MoGeSi in I4mm by r2SCAN (remark: doubtful: it includes the strain energy of another functional's geometry) -> formation enthalpy -0.27 eV per atom
ZrTaN$_{2}$ in C2/m by r2SCAN -> formation enthalpy -1.58 eV per atom
Cu$_{2}$CoSn in Cmcm by LDA (remark: doubtful) -> magnetic moment 0.07 μ_B/atom
hafnium diselenide, two-dimensional crystal, two monolayers stacked with a 180° twist, selenium over hollow sites by PBE+D3(BJ) -> interlayer binding energy of the bilayer 0.431 J/m2
Nb$_{2}$CN in P$\bar{6}$m2, 4/4 superlattice by r2SCAN -> near-Fermi-level density of states (DOS, window half-width ≈ 0.4 eV) 0.453 states/eV per atom
VS2, sheet by PBEsol -> magnetic moment 0.23 μ_B/atom
orthorhombic platinum silicide in Pnma by PBEsol (remark: doubtful: the average over energy may be far from the value at the Fermi level itself, and can even change the other way) -> near-Fermi-level density of states (DOS, window half-width ≈ 0.4 eV) 0.238 states/eV per atom
ordered LiTa$_{0.5}$Nb$_{0.5}$NCl in P$\bar{6}$m2, 1/1 superlattice by PET-MAD-S 1.6 (machine-learned potential) -> V/N 13.2 Å³/atom
Ti2MoWSe8 in P-6m2, 2 + 2 superlattice by r2SCAN+D3(BJ) -> V/N 21.2 Å³/atom
TiReS$_{2}$TeSe in P3m1, 1/1 superlattice by rev-vdW-DF2 -> near-Fermi-level density of states (DOS, window half-width ≈ 0.4 eV) 0.773 states/eV per atom
MgFeS2O8 in Amm2, 2 + 2 superlattice by PBE -> maximum site-projected spin moment 3.610 Bohr magnetons
NbS2, sheet, two layers, turned 180°, S over a hollow by LDA -> work function φ 6.34 eV